crystal, space group, case, theory, result
SrNiAl2, "R3m, no. 160", -, r2SCAN, length of lattice vector a 4.247 angstrom; c-axis length 17.04 angstrom
SnTeS4, Pmn21, -, r2SCAN+D3(BJ), length of lattice vector a 3.725 angstrom; b-axis length 6.478 angstrom; c-axis length 11.88 angstrom
In7As2Sb5, "C2/m, no. 12", "substitutional Sn impurity at the As site, sublattice concentration 1/6", r2SCAN, length of lattice vector a 7.244 angstrom; b-axis length 4.209 angstrom; c-axis length 24.86 angstrom; average distance from the dopant site to its 6 nearest neighbors 3.037 angstrom; per-atom volume change ΔV/V_0 1.018 %
K3Ta2BiO9, "P-3m1, no. 164", "substitutional Hf impurity at the Ta site, sublattice concentration 1/4", r2SCAN, length of lattice vector a 5.758 angstrom; c-axis length 7.067 angstrom; average distance from the dopant site to its 6 nearest neighbors 2.062 angstrom; per-atom volume change ΔV/V_0 1.834 %
langasite-type Ba3Ga3Si2NbO14, -, "substitutional H impurity at the O site (site 1 of 3), dopant: H, 3.57%", r2SCAN, length of lattice vector a 8.525 angstrom; c-axis length 5.240 angstrom; average nearest-neighbor distance at the doped site 1.519 angstrom; per-atom volume change ΔV/V_0 0.479 %
Mn2AlB2 MAB phase, "Cmmm, no. 65", "substitutional Cr impurity at the Al site, sublattice concentration 1/5", r2SCAN, length of lattice vector a 2.855 angstrom; b-axis length 11.18 angstrom; c-axis length 2.821 angstrom; average distance from the dopant site to its 2 nearest neighbors 2.267 angstrom; per-atom volume change ΔV/V_0 1.054 %
Co4PtNi3, "Pmma, no. 51", "substitutional Zn impurity at the Ni site (site 3 of 3), sublattice concentration 1/12", r2SCAN, length of lattice vector a 8.211 angstrom; b-axis length 5.011 angstrom; c-axis length 4.457 angstrom; average distance from the dopant site to its 12 nearest neighbors 2.583 angstrom; per-atom volume change ΔV/V_0 0.825 %
SrCoNiP2, "I-4m2, no. 119", -, PBEsol, length of lattice vector a 3.798 angstrom; c-axis length 11.13 angstrom; crystal density 5.526 g/cm³; average nearest-neighbor distance 2.397 angstrom; shortest interatomic distance d_min 2.206 angstrom
LaYBiTe, "R3m, no. 160", -, r2SCAN, length of lattice vector a 4.535 angstrom; c-axis length 22.21 angstrom
Y6SnP2S3, "P-1, no. 2", -, r2SCAN, length of lattice vector a 4.023 angstrom; b-axis length 8.105 angstrom; c-axis length 9.032 angstrom
La5Sn3O, "P6_3/mcm, no. 193", "substitutional Si impurity at the Sn site, sublattice concentration 1/12", PBEsol, length of lattice vector a 9.335 angstrom; c-axis length 6.578 angstrom; average distance from the dopant site to its 13 nearest neighbors 3.487 angstrom; per-atom volume change ΔV/V_0 -1.298 %
IrPt11Ag4, "P4/mmm, no. 123", middle pair, r2SCAN, length of lattice vector a 7.939 angstrom; c-axis length 7.895 angstrom; closest separation of the Ir atom pair 3.947 angstrom
9M-BaIrO3, -, "substitutional Co impurity at the Ir site (site 2 of 4), sublattice concentration 1/6", r2SCAN, length of lattice vector a 10.00 angstrom; b-axis length 5.741 angstrom; c-axis length 14.91 angstrom; average distance from the dopant site to its 6 nearest neighbors 1.921 angstrom; per-atom volume change ΔV/V_0 -1.895 %
MgSc2Al9, "P4/mmm, no. 123", -, r2SCAN, length of lattice vector a 4.086 angstrom; c-axis length 12.31 angstrom
Ba2Cu2HfS5, "C2/m, no. 12", -, r2SCAN, length of lattice vector a 13.67 angstrom; b-axis length 3.940 angstrom; c-axis length 9.187 angstrom
TaSnS3Se, "P3m1, no. 156", "substitutional Ga impurity at the Sn site, sublattice concentration 1/4", r2SCAN+D3(BJ), length of lattice vector a 3.526 angstrom; c-axis length 11.67 angstrom; average distance from the dopant site to its 6 nearest neighbors 2.455 angstrom; per-atom volume change ΔV/V_0 -3.819 %
Mo4Cr3, "P6/mmm, no. 191", -, r2SCAN, length of lattice vector a 4.802 angstrom; c-axis length 4.901 angstrom
Y2ScIrGa3Ge2, Amm2, -, r2SCAN, length of lattice vector a 4.155 angstrom; b-axis length 11.79 angstrom; c-axis length 6.927 angstrom; crystal density 7.528 g/cm³; average nearest-neighbor distance 2.696 angstrom; average distance between Ge and its 9 nearest neighbours 2.858 angstrom
Ga8P7As, Fmm2, "Se substituting for P (site 3 of 3), 1 in 14", r2SCAN, length of lattice vector a 7.800 angstrom; b-axis length 15.59 angstrom; c-axis length 11.03 angstrom; average distance from the dopant site to its 4 nearest neighbors 2.541 angstrom; per-atom volume change ΔV/V_0 2.005 %
MgO2, "Pa-3, no. 205", "substitutional Pt impurity at the Mg site, dopant: Pt, 25%", r2SCAN, length of lattice vector a 4.896 angstrom; average distance from the dopant site to its 6 nearest neighbors 1.956 angstrom; per-atom volume change ΔV/V_0 3.860 %
YScPd2, -, "(110)-oriented slab, around 7 Å in thickness", PBEsol, length of lattice vector a 4.708 angstrom; b-axis length 6.867 angstrom; average nearest-neighbor distance 2.776 angstrom; out-of-plane distance between the outermost atoms 4.980 angstrom
alpha-BiI, -, "substitutional Sn impurity at the Bi site (site 2 of 4), dopant: Sn, 6.25%", r2SCAN+D3(BJ), length of lattice vector a 14.62 angstrom; b-axis length 4.396 angstrom; c-axis length 20.30 angstrom; average distance from the dopant site to its 3 nearest neighbors 2.958 angstrom; per-atom volume change ΔV/V_0 0.039 %
TiW7, "Im-3m, no. 229", "substitutional Hf impurity at the Ti site, sublattice concentration 1/4", r2SCAN, length of lattice vector a 6.342 angstrom; average distance from the dopant site to its 8 nearest neighbors 2.777 angstrom; per-atom volume change ΔV/V_0 0.788 %
RbZn2BO3Br2, "R32, no. 155", "substitutional Hg impurity at the Zn site, sublattice concentration 1/8", HSE06, length of lattice vector a 5.019 angstrom; c-axis length 30.09 angstrom; average distance from the dopant site to its 3 nearest neighbors 2.242 angstrom; per-atom volume change ΔV/V_0 1.992 %